When Sc_C in β-silicon carbide (q = +1, Sc displaced from the lattice site on relaxation, similar to a vacancy–interstitial complex, without phonon–carrier scattering) is calculated with PBEsol (partly with r2SCAN force constants) + T-matrix and Boltzmann transport (remark: the same calculation in r2SCAN missed its lab check on dopants that give free carriers; the defect's scattering is probably a little low; may not be converged in the phonon mesh; from a small supercell, whose images affect the defect strongly), the phononic thermal conductivity at 300 K with 1 × 10¹⁷ defects per cubic centimeter is 480 W/(m·K), the lattice thermal conductivity at 300 K for a defect concentration of 1 × 10¹⁸ cm⁻³ is 459 W/(m·K), the 300 K lattice thermal conductivity at a defect density of 1E19 cm-3 is 348 W/(m·K) and the 300 K lattice thermal conductivity at a defect density of 1E20 cm-3 is 174 W/(m·K).